Relaxed structures from a DFT study of HNMe2 adsorbed on bare GaP(110)

They can include metastable forms and reference structures, such as a clean host or a free molecule. Learned potentials proposed many of the starting structures, and made any amorphous part.

A slab (C2Ga30H7NP30), relaxed in r2SCAN+rVV10 with the first 24 atoms held:
70
Lattice="11.5331 0 0 0 10.8735 0 0 0 29" pbc="T T F"
P 1.923 1.507 5
P 5.767 1.509 5
P 9.61 1.507 5
P 1.922 6.945 5.001
P 5.767 6.945 5
P 9.611 6.945 5.001
Ga 0 0.376 5.609
Ga 3.845 0.375 5.609
Ga 7.688 0.375 5.609
Ga 0 5.812 5.609
Ga 3.845 5.813 5.609
Ga 7.689 5.813 5.609
Ga 1.923 2.694 7.054
Ga 5.767 2.695 7.055
Ga 9.611 2.694 7.054
P 0 4.058 7.123
P 3.844 4.06 7.124
P 7.689 4.06 7.124
Ga 1.922 8.131 7.055
Ga 5.767 8.131 7.055
Ga 9.611 8.131 7.055
P 0 9.496 7.125
P 3.844 9.496 7.125
P 7.689 9.496 7.125
P 1.922 1.376 9.041
P 5.768 1.375 9.041
P 9.611 1.379 9.047
Ga 3.844 5.44 9.04
Ga 7.69 5.442 9.044
Ga 11.532 5.441 9.043
P 1.922 6.818 9.044
P 5.767 6.818 9.044
P 9.611 6.823 9.05
Ga 0.002 -0.001 9.05
Ga 3.845 10.872 9.06
Ga 7.688 10.872 9.05
P 3.844 4.032 10.94
Ga 1.927 2.668 11.038
Ga 5.761 2.667 11.038
Ga 9.612 2.707 11.026
P 0.01 4.056 10.958
P 7.679 4.054 10.957
Ga 1.944 8.146 11.019
Ga 5.746 8.146 11.019
Ga 9.611 8.145 11.036
P 0.007 9.501 10.985
P 3.845 9.53 10.989
P 7.683 9.501 10.985
Ga 0.006 0.404 12.488
Ga 7.682 0.404 12.487
Ga 3.846 5.766 12.452
Ga 7.701 5.797 12.474
Ga 11.523 5.799 12.476
Ga 3.843 0.191 12.785
P 1.925 1.522 13.085
P 5.762 1.521 13.085
P 9.61 1.525 13.086
P 1.936 6.911 13.065
P 5.757 6.91 13.064
P 9.612 6.944 13.095
H 3.833 8.818 14.018
N 3.84 9.749 14.443
H 1.75 9.662 14.67
H 5.932 9.652 14.65
C 5.059 9.845 15.27
C 2.629 9.858 15.28
H 5.129 10.848 15.689
H 2.567 10.865 15.69
H 2.665 9.126 16.091
H 5.028 9.107 16.074
